First-principles data

Compound & Symmetry & Case & Functional & Remark & Result \\
\hline
CH$_{3}$-terminated amorphous SiO$_{2}$ (4.1 Si-CH$_{3}$ nm⁻²) & - & surface O atom (bonded to 2 Si; 2.9 Å below the adsorbate-free surface's top heavy atom) beside reacted acetylacetone (enol) (turned into C6H11O2 (with CH3 from the slab, on Si)), surface concentration Γ = 0.69 nm⁻² & r²SCAN on r²SCAN+rVV10 geometries & one small patch, and a learned potential made the glass; other products may be lower & Bader charge of O (ground state) -1.63 e; Bader charge of O (with the core hole, counting its charge) -0.90 e \\
monoclinic HfO2 & P21/c & Si on Hf's site next to a vacancy of O, charge +2, on the O site with 3 Hf at 2.04 to 2.14 Å and the O site with 4 Hf at 2.14 to 2.25 Å, atom: O with 1 Si at 1.70 Å and 2 Hf at 2.14 to 2.66 Å, part of the defect & r2SCAN meta-GGA & - & Bader charge of O (ground state) -1.52 e \\